Simulation summary

## Nb3CuAg [I4mm]
PET-OMat-S (machine-learned potential) results
Γ-point frequency of the computational cell's topmost phonon branch: 237.6 cm-1
enthalpy of mixing ΔH_mix from the I4/mmm end members Nb3Cu2 and Nb3Ag2: 8.427 meV per atom

## Cs3RbK2Au3Cl3 [Cm]
r²SCAN results
Γ-point frequency of the computational cell's topmost phonon branch: 124.2 cm-1
enthalpy of mixing ΔH_mix from the R3m end members CsRbAuCl and CsKAuCl: 0.880 meV per atom

## Mg3STe2 [Imm2]
r²SCAN results
Γ-point frequency of the computational cell's topmost phonon branch: 325.6 cm-1

## Rb2Li2MgZnSe4 [C222]
r²SCAN+D3(BJ)-ATM results
Γ-point frequency of the computational cell's topmost phonon branch: 431.5 cm-1
enthalpy of mixing ΔH_mix from the I-4m2 end members RbLiZnSe2 and RbLiMgSe2: 3.379 meV per atom